Calculated properties

Task: estimate the HSE06 hybrid DFT result for rhombohedral K₃Sc₂AlSb₃H₃ in R3, #146 (at the lattice parameters of Rb₃Sc₂AlSb₃H₃).
Answer: calculated lowest direct band-gap energy E_dir 2.225 eV

Task: estimate the RS-DDH result for rhombohedral CsCu₂BiCl₆ in R3̄, #148.
Answer: calculated lowest direct band-gap energy E_dir 4.659 eV

Q: What does B3PW91 give for rhombohedral Pb₄CdSTe₄ in R3̄m, #166?
A: The calculated lowest direct band-gap energy E_dir is 1.383 eV.

Q: What does evGW0@r2SCAN give for monoclinic CdC₂N₂Se₂ in C2/c, #15?
A: The calculated lowest direct band-gap energy E_dir is 4.561 eV.